Calculated properties

HSE06 on a learned potential's paths run on Si2BAs (space group I-42d, #122), arsenic vacancy diffusion, path: the easiest finished: diffusion barrier = 2.84 eV
HSE06 run on tin selenide (SnSe) (space group Pnma, #62) finished: theoretical single-layer band gap = 1.62 eV
r2SCAN with HSE06 band edges run on beta-germanium nitride finished: p-type doping limit above the VBM = 0.36 eV, n-type pinning energy below the conduction band minimum = -0.46 eV
r²SCAN run on strontium cyanate (SrC2O2N2) (space group R3c, #161), (11-20) surface plane, terminated by O over O and Sr, from the bulk band edges finished: VBM depth below vacuum = 5.61 eV